Calculated properties

Q: What does r2SCAN give for the (112) surface of Li2Pt5Si3 [Cmc21]?
A: The surface energy is 1.23 J/m2.

Task: estimate the PBEsol result for the (331) surface of Zr2Ga3 [Fdd2].
Answer: surface energy 1.84 J/m2

Q: What does r2SCAN give for the (10-14) ordered Mg0.5Cd0.5Te surface [R3m]?
A: The surface energy is 0.44 J/m2.

Task: estimate the r²SCAN+rVV10 result for the (110) Ga15Ge4PtSb8Te4 surface [Cm].
Answer: surface energy 0.76 J/m2

Task: estimate the r²SCAN+rVV10 result for the (221) AuCs4 surface [Cmmm].
Answer: surface energy 0.14 J/m2

Q: What does r²SCAN+rVV10 give for the (011) surface of La5RhBi2 [Pnma]?
A: The surface energy is 0.85 J/m2.

Task: estimate the r2SCAN result for the (1-10) Ba2O24Ti11 surface [P1].
Answer: surface energy 0.65 J/m2

Task: estimate the r2SCAN result for the (110) surface of Sc3Ir5Si2 [P4/mbm] (another cut).
Answer: surface energy 2.15 J/m2